We ran r2SCAN+SOC on Ti4MoPd in P4/mmm and found that its average DOS within approximately ±0.2 eV of the Fermi level is 1.216 states/eV per atom.
We ran DFT-LDA on the Nb-Zn compound Nb₃Zn in No. 221 (on the lattice of Zr3Zn) and found that its average DOS within approximately ±0.2 eV of the Fermi level is 1.462 states/eV per atom and its mean magnitude of the group velocity on the Fermi surface is 3.048 10⁵ m/s.
We ran DFT (PBEsol) on CuAlTe₂ (copper aluminum telluride) in No. 160 (+3% uniaxial strain along [1-100]) and found that its average DOS within approximately ±0.2 eV of the Fermi level is 0.106 states/eV per atom, its energy relative to the unstrained structure is 4.092 meV/atom and its applied uniaxial stress (σ > 0 for tension) is 1.713 GPa.
When the Ru-Co-Al compound RuCoAl in No. 63 (+1.6% biaxial strain in the (001) plane) is calculated with DFT-LDA, the average DOS within approximately ±0.2 eV of the Fermi level is 1.163 states/eV per atom, the spin polarisation near the Fermi level is -31.92 % and the largest local magnetic moment (spin contribution) is 1.533 μB.
When LiReCl6 in C2/m is calculated with BEEF-vdW, the average DOS within approximately ±0.2 eV of the Fermi level is 0.568 states/eV per atom, the spin polarisation near the Fermi level is 100 % and the largest local magnetic moment (spin contribution) is 1.573 μB.
We ran optB88-vdW on Pt2Mo-type VNi₂ (-2.4% biaxial strain in the (001) plane) and found that its average DOS within approximately ±0.2 eV of the Fermi level is 0.813 states/eV per atom and its mean magnitude of the group velocity on the Fermi surface is 3.643 10⁵ m/s.
We ran DFT-LDA on the Mg-La compound MgLa₂ in No. 15 and found that its average DOS within approximately ±0.2 eV of the Fermi level is 1.213 states/eV per atom.
We ran BLYP on Sr2FeO2F2 in I4/mmm and found that its average DOS within approximately ±0.2 eV of the Fermi level is 0.347 states/eV per atom, its spin polarisation near the Fermi level is -76.72 % and its largest local magnetic moment (spin contribution) is 2.904 μB.
When the Sc-Au compound ScAu₅ in No. 123 (on the lattice of YAu5) is calculated with optB88-vdW, the average DOS within approximately ±0.2 eV of the Fermi level is 0.406 states/eV per atom.
When the Ni-Pt-Al compound NiPtAl₂ in No. 123 (-0.8% uniaxial strain along [001]) is calculated with DFT (r2SCAN), the average DOS within approximately ±0.2 eV of the Fermi level is 0.396 states/eV per atom, the mean magnitude of the group velocity on the Fermi surface is 6.915 10⁵ m/s, the energy relative to the unstrained structure is 0.282 meV/atom and the applied uniaxial stress (σ > 0 for tension) is -0.682 GPa.
When Zr₂N (zirconium nitride) in No. 141 (+3% biaxial strain in the (001) plane) is calculated with r2SCAN+SOC, the average DOS within approximately ±0.2 eV of the Fermi level is 0.488 states/eV per atom, the energy relative to the unstrained structure is 30.45 meV/atom and the average in-plane stress (tensile positive) is 9.141 GPa.
We ran SCAN+rVV10 on the Mg-Ir-Ga compound MgIr₂Ga in No. 123 (-1.5% biaxial strain in the (100) plane) and found that its average DOS within approximately ±0.2 eV of the Fermi level is 0.262 states/eV per atom, its mean magnitude of the group velocity on the Fermi surface is 9.229 10⁵ m/s, its energy relative to the unstrained structure is 8.899 meV/atom and its average in-plane stress (tensile positive) is -7.290 GPa.
When ordered Ta₀.₅Nb₁.₅Ni in No. 42 (on the lattice of TaW3Ni2) is calculated with DFT (PBEsol), the average DOS within approximately ±0.2 eV of the Fermi level is 1.092 states/eV per atom.
We ran DFT (PBEsol) on ScNbMoGa in P4mm (+1% biaxial strain in the (110) plane, other dimensions held) and found that its average DOS within approximately ±0.2 eV of the Fermi level is 0.687 states/eV per atom, its mean magnitude of the group velocity on the Fermi surface is 3.125 10⁵ m/s, its energy relative to the unstrained structure is 3.028 meV/atom and its average in-plane stress (tensile positive) is 2.784 GPa.
We ran DFT (PBEsol) on NbS in P-6m2 and found that its average DOS within approximately ±0.2 eV of the Fermi level is 0.603 states/eV per atom and its mean magnitude of the group velocity on the Fermi surface is 5.788 10⁵ m/s.
We ran DFT (PBEsol) on Ba2 S2 Se2 Ti1 in No. 139 (on the lattice of Ba2HfS2Se2) and found that its average DOS within approximately ±0.2 eV of the Fermi level is 0.299 states/eV per atom.
When YZnSi (yttrium zinc silicide) in No. 109 is calculated with rVV10, the average DOS within approximately ±0.2 eV of the Fermi level is 0.431 states/eV per atom.
When Ca1 Mg1 O6 W1 Y1 in No. 8 is calculated with DFT (r2SCAN), the average DOS within approximately ±0.2 eV of the Fermi level is 0.433 states/eV per atom.
When the Mg-Cu-Pd compound Mg₆Cu₂Pd in No. 164 is calculated with hybrid DFT (HSE06), the average DOS within approximately ±0.2 eV of the Fermi level is 0.259 states/eV per atom.
We ran DFT (PBEsol) on Cu2HgGeTe2SSe in Cm and found that its average DOS within approximately ±0.2 eV of the Fermi level is 0.099 states/eV per atom.
We ran DFT (PBEsol) on ZnCrO3 in R-3 and found that its average DOS within approximately ±0.2 eV of the Fermi level is 0.595 states/eV per atom, its spin polarisation near the Fermi level is 100 %, its shear modulus (VRH average) is 34.68 GPa, its Hill Young's modulus E_H is 98.04 GPa, its stiffness matrix element C11 is 313.6 GPa and its stiffness matrix element C12 is 166.7 GPa.
We ran hybrid DFT (HSE06) on the Pd-Sn compound Pd₅Sn in No. 12 (+3% biaxial strain in the (010) plane, other dimensions held) and found that its average DOS within approximately ±0.2 eV of the Fermi level is 0.385 states/eV per atom, its energy relative to the unstrained structure is 27.69 meV/atom and its average in-plane stress (tensile positive) is 8.637 GPa.
We ran DFT-LDA on HfFe5 in F-43m (+2.4% uniaxial strain along [110]) and found that its average DOS within approximately ±0.2 eV of the Fermi level is 0.974 states/eV per atom, its spin polarisation near the Fermi level is -23.83 % and its largest local magnetic moment (spin contribution) is 2.769 μB.
We ran DFT-LDA on the Ta-Ag-Al compound Ta₂AgAl₅ in No. 123 and found that its average DOS within approximately ±0.2 eV of the Fermi level is 0.586 states/eV per atom.